Simulation summary

crystal & space group & theory & result & observed \\
\hline
α-dicalcium pyrophosphate & - & DD-r²SCANH & calculated band gap 9.74 eV & Ca2P2O7 (phase not stated): optical gap 8.3 eV \\
BiCd$_2$InO$_6$ & R3 & HSE06 & calculated least direct gap 1.63 eV & - \\
aluminium arsenate (AlAsO$_4$) & I4$_1$md & r2SCAN & net moment 0.00 μB/atom & - \\
Th$_2$NiC$_2$ & I4/mmm & r2SCAN & volume 17.5 Å³/atom & - \\
LT-zirconium(IV) molybdate & - & r2SCAN & density 3.42 g/cm³; energy above competing phases 8 meV/atom; cohesive energy 6.13 eV/atom & ZrMo2O8 (phase not stated): density 3.9 g/cm³ \\
sellaite (magnesium difluoride) & - & r2SCAN & density 3.18 g/cm³; energy above competing phases -3803 meV/atom; cohesive energy 4.99 eV/atom & density 3.177 g/cm³ (sellaite, X-ray), cohesive energy 4.91 eV per atom (heats of formation) \\
GaAs:Zn (50% GaSb, [Zn] = 10^17.5 cm⁻³, growth temperature 550 °C, anion share 0.3) & - & VASP (PBEsol with hybrid band edges) & log10 of the holes per cm³ 17.46; log10 of the solubility per cm³ 19.58; supersaturation -0.699 eV & - \\
LaHSe & P63/mmc & the study of doping limits (r²SCAN, against HSE06's band edges) & n-type doping limit below the conduction-band bottom -0.90 eV; p-type doping limit above the valence-band top 2.14 eV; higher doping limit 2.14 eV & - \\
Ir$_3$GaB$_2$ & I$\bar{4}$m2 & r2SCAN & calculated band gap 0.00 eV & - \\
potassium germanium trichloride (KGeCl$_3$) & Pna2$_1$ & r²SCAN+rVV10 & density 2.54 g/cm³; energy above competing phases 20 meV/atom; cohesive energy 3.31 eV/atom & - \\
Rb$_3$MoO$_4$(OH) & C2 & r2SCAN & net moment 0.00 μB/atom & - \\
BaCeN$_2$(10$\bar{1}$2) surface & P6$_3$/mmc & r²SCAN+rVV10 & surface energy 1.01 J/m2 & - \\